formula, system, method, shortest nonbonded distance from adsorbate H to surface In [Å], largest change in H-H bond length on adsorption [Å]
adsorbed H2 on clean InP(110), "undissociated, 0.68 molecules/nm²", r2SCAN+rVV10, 2.80, 0.007